First-principles data

r²SCAN run on Co impurity at the fcc Cu Σ9 (221)[1-10] symmetric tilt GB, substituted for Cu, areal solute concentration 5.21 atoms/nm² (remark: the solute's site lies off the boundary plane) finished: nearest-neighbor Co-Cu distance (shortest) = 2.45 Å, minimum Co-Co distance = 2.53 Å, Co solute Bader net charge = 0.15 e, additional expansion perpendicular to the boundary plane vs. the clean boundary = 0.01 Å, magnetic moment at the Co solute site = 1.79 μ_B